[r²SCAN] chalcopyrite silver indium sulfide: r2SCAN electronic dielectric constant = 6.61
[r²SCAN] CrIrO4 (Cmmm, no. 65): shear modulus of elasticity = 114 GPa, tensile modulus = 299 GPa
[r²SCAN] Co8ZnZr3 (R3m, no. 160): maximum local magnetic moment = 1.57 μ_B, saturation magnetic polarisation Js = 0.67 T, absolute value of the spin polarization at EF = 49 %, magnetic energy difference ΔE = E_other − EFM (lowest-energy other order) = 12 meV per magnetic atom
[HSE] Be2MgSe3 (Cc, no. 9): theoretical lowest direct bandgap = 3.85 eV
[r²SCAN] Co4Sc5Zr (Cm, no. 8): incompressibility = 75 GPa
[r²SCAN] CuKTe (P63/mmc, no. 194): D_calc = 4.46 g/cc, E_compound − E_competing phases = -6 meV/atom, E_coh = 3.05 eV atom⁻¹
[r²SCAN] indium fluoride (R-3c, no. 167), (11-26)-oriented surface: E_surf = 0.81 J/m²
[r²SCAN] eta-carbide CMo6Ni6: E_form = -0.08 eV atom⁻¹
[r2SCAN+U] GdVO4 (I41/amd): D_calc = 5.48 g/cc, E_compound − E_competing phases = -205 meV/atom; vs observed: density 5.47 g/cm³ (single crystal)
[r2SCAN+rVV10] As2O8Rb2Th (P21/c, no. 14), (11-1)-oriented surface: E_surf = 0.66 J/m²
[PBEsol+DMFT at 600 K with a fixed double counting] Ba3Ni7B2 (R-3m): magnetic-ion character at the poorer band edge in DMFT, set to 0 if gapless or if a wide band determines the gap = 0.00 %
[r²SCAN] KFeAlH6 (Imma): D_calc = 2.72 g/cc, E_compound − E_competing phases = 93 meV/atom, E_coh = 2.70 eV atom⁻¹
[r2SCAN+U] Ba8Mn8O23 (Cm, no. 8): E_form = -2.54 eV atom⁻¹
[HSE] CaO6TeTi (P312, no. 149): theoretical lowest direct bandgap = 4.59 eV
[r²SCAN] YRh4B4 (P42/nmc): D_calc = 8.64 g/cc, E_compound − E_competing phases = 19 meV/atom, E_coh = 6.27 eV atom⁻¹, DOS at the Fermi level = 0.47 per eV per atom
[r²SCAN] Ba3CrO6 (Cmc21, no. 36): E_form = -2.64 eV atom⁻¹